Computed values

r²SCAN molecular dynamics predicts that the recoil ejection of Si(OH) from the surface of Si(111), with one OH on each top Si atom (COM kick to Si(OH) along the outward normal, E_recoil = 7.871 eV, 3 Si-Si bonds to slab, group's Si at depth 2.15 Å from topmost atom, A_cell = 1.15 nm², T = 0 K, one run) has a maximum atomic displacement in the slab as the Si(OH) clears the surface of 1.02 Å.